crystal	symmetry	system	functional	result
La2Ti2SiO9	C2/m, No. 12	-	r2SCANh	calculated largest spacing between adjacent energy levels near the Fermi level 3.959 eV; calculated electronic gap between occupied and empty levels 3.959 eV
Ag2InBS4	I-4	(100) surface, 8.3 Å film	r2SCAN	ionization potential 5.8 eV